MnRh2S4 [Fd-3m] by LDA => electron effective mass 0.41 electron masses
ordered Sc0.5In0.5N [Cm] by r2SCAN (remark: doubtful) => electron effective mass 0.39 electron masses
ordered Mg0.25Zn0.75Te [P3m1] by r2SCAN+D4 => electron effective mass 0.13 electron masses
15R-zinc sulphide, (0001) plane strained biaxially by +3% by TPSS => electron effective mass 0.17 electron masses; vs expt.: unstrained ZnS (phase not stated): electron mass = 0.28 m_e (at Γ)
SrPbHf2O6 [P4/mmm] by r2SCAN (remark: doubtful) => electron effective mass 0.82 electron masses
Ba2Se3Sr2Te [I4/mmm], at p = 2 GPa by TM => electron effective mass 0.38 electron masses
C18H16N4O2 [P-1], at p = 6 GPa by LDA => electron effective mass 3.87 electron masses
Ag3HfNaTe4 [P-43m], [001] axis strained uniaxially by +1.6% by LDA => electron effective mass 0.41 electron masses
Br6C2CaO6S2 [R-3] by PBEsol+D3(BJ) => electron effective mass 1.12 electron masses
CaNa2Se2 [P-3m1] by PBEsol+D3(BJ) => electron effective mass 0.21 electron masses
H2O6P2Zr [P-3m1], (0001) plane strained biaxially by -1.6% by HSE06+D3 (remark: doubtful) => electron effective mass 1.17 electron masses
Zr2Sn2PtSe10 [P3m1] by r2SCAN+rVV10 (remark: doubtful: the gap is so narrow that the bands may be inverted) => electron effective mass 0.43 electron masses